DFT results

Si (silicon), substitutional Se impurity adjacent to a substitutional Zn impurity | HSE06 | μ_spin(q = +1) 1 μB | μ_spin(q = 0) 0 μB
monoclinic La2GaN3 (space group C2/c), N self-interstitial | HSE06 (remark: further charges may be stable) | (3+/2+) level relative to the valence band maximum 0.98 eV | (3+/2+) level's depth below the conduction band minimum 1.65 eV | (2+/-) level relative to the valence band maximum 1.09 eV | (2+/-) level's depth below the conduction band minimum 1.54 eV | (-/3-) level relative to the valence band maximum 2.51 eV | (-/3-) level's depth below the conduction band minimum 0.12 eV
hexagonal Sc6CoSb2 (space group P-62m), (11-20) surface plane, Sc termination above 2 Sc and, on the other side, 2 Sc termination above CoSb2 | r2SCAN | mean surface energy γ 1.12 J/m^2 | tensile surface stress averaged over both faces and all in-plane directions 0.9 N/m
monoclinic Rb2TbScTe4 (space group P2/m), Zr-for-Tb substitution, growth conditions giving the lowest defect formation energy | r2SCAN+rVV10 with HSE06 band edges | formation energy at the VBM for charge state +1 -0.95 eV | formation energy at the VBM for charge state 0 0.22 eV | formation energy at the VBM for charge state -1 1.86 eV | formation energy at the VBM for charge state -2 3.81 eV
monoclinic GaAlO3 (space group C2/m), (20-1) surface plane, Ga termination above O | r2SCAN | height of occupied surface states above the valence-band maximum (VBM) 0.48 eV | directionally averaged tensile surface stress -2.4 N/m
orthorhombic HfNBr (hafnium nitride bromide) (space group Pmmn) | r2SCAN+rVV10 | theoretical monolayer band gap 2.53 eV | theoretical energy gap of an isolated layer including spin–orbit effects 2.54 eV
triclinic C24H32CuN4O6 (space group P-1), (111) surface plane, H termination above a half layer of H, C (out of CH), C (out of CH), H, a half layer of C, C, H, H (out of CH), H (out of CH), C, CO, a half layer of H and C2H3ON, from the bulk band edges | HSE06 | electron affinity (EA) 2.44 eV
rhombohedral ordered In0.5Al0.5As (space group R3m), As vacancy, 3a site (0, 0, 0.62), most favorable growth conditions for the defect | r2SCAN+rVV10 with HSE06 band edges | formation energy at the VBM for charge state +3 2.13 eV | formation energy at the VBM for charge state +1 1.30 eV | formation energy at the VBM for charge state 0 1.83 eV | formation energy at the VBM for charge state -1 2.60 eV | formation energy at the VBM for charge state -2 4.15 eV | formation energy at the VBM for charge state -3 5.80 eV
sapphire (aluminum oxide), Hf-for-Al substitution adjacent to a H interstitial | HSE06 | μ_spin(q = +2) 0 μB | μ_spin(q = 0) 0 μB | μ_spin(q = -1) 1 μB | μ_spin(q = -2) 0 μB
La2Sc2Sn2O (space group I4/mmm), (101) surface, ending in half a plane of ScO over La | r2SCAN | directionally averaged tensile surface stress 1.1 N/m
monoclinic ordered Sr0.2Ca0.8O (space group C2/m), (31-2) surface plane, SrCa4O5 termination above SrCa4O5 | r2SCAN | perpendicular relaxation of the outermost oxygen atoms away from the slab's central plane -0.06 angstrom | perpendicular relaxation of the outermost calcium atoms away from the slab's central plane -0.07 angstrom | perpendicular relaxation of the outermost strontium atoms away from the slab's central plane 0.14 angstrom
Ge4SeS3 (space group P-1), As on Ge's site, site 2i at 0.11 0.25 0.12 | r2SCAN+rVV10 with HSE06 band edges | (+/-) level relative to the valence band maximum 0.96 eV | (+/-) level's depth below the conduction band minimum 0.67 eV
orthorhombic KBi2CuS4 (space group Cmc2_1), (100) surface plane, a half layer of KBi2CuS4 termination above KBi2CuS4 | r2SCAN | surface energy 0.37 J/m^2
Ba6Te2Se3S (space group C2/m), (512) surface, ending in Ba2TeSe (out of Ba6Te2Se3S) over Ba4TeSe2S (out of Ba6Te2Se3S) and Ba6Te2Se3S | r2SCAN+rVV10 | perpendicular relaxation of the outermost barium atoms away from the slab's central plane -0.22 angstrom | perpendicular relaxation of the outermost tellurium atoms away from the slab's central plane 0.04 angstrom | perpendicular relaxation of the outermost selenium atoms away from the slab's central plane -0.22 angstrom
tetragonal Y14ScIn (space group P4/mmm) | r2SCAN | E_f -0.02 eV per atom
orthorhombic Ag2SnTe2Se (space group Cmc2_1), (100) surface plane, Te termination above Ag, from the bulk band edges | HSE06 | valence band maximum below the vacuum level 5.29 eV
monoclinic Ba2CaAl2As4 (space group C2/m), Al-on-Ca antisite, growth conditions giving the lowest defect formation energy | r2SCAN+rVV10 with HSE06 band edges | midgap formation energy 0.84 eV
Al2(CN2)3 (space group R-3c), O on N's site | HSE06 (remark: further charges may be stable) | (+/-) level relative to the valence band maximum 2.90 eV | (+/-) level's depth below the conduction band minimum 1.28 eV
trigonal Y2ScN3 (space group P-3m1), Mg-for-Y substitution, growth conditions giving the lowest defect formation energy | r2SCAN with HSE06 band edges | formation energy at the VBM for charge state 0 1.72 eV | formation energy at the VBM for charge state -1 1.72 eV
tetragonal Ta9VO25 (space group I-4), (120) surface plane, O termination above O, O and O | r2SCAN | perpendicular relaxation of the outermost oxygen atoms away from the slab's central plane 0.13 angstrom
monoclinic VP4 (vanadium tetraphosphide) (space group C2/c), (010) surface plane, 2 P termination above 2 P and V, from the bulk band edges | HSE06 | electron affinity (EA) 4.25 eV
wurtzite beryllium selenide (space group P6_3mc), H interstitial, growth conditions giving the lowest defect formation energy | r2SCAN with HSE06 band edges | formation energy at the VBM for charge state +1 1.25 eV | formation energy at the VBM for charge state -1 4.18 eV
orthorhombic YMgAlSe4 (space group Imma), Y-on-Mg antisite | DD-RSH-CAM | (+/0) level relative to the valence band maximum 1.73 eV | (+/0) level's depth below the conduction band minimum 0.02 eV
CaCu2Ge2 (space group I4/mmm), (103) surface, ending in Cu over Ge | r2SCAN | directionally averaged tensile surface stress -0.3 N/m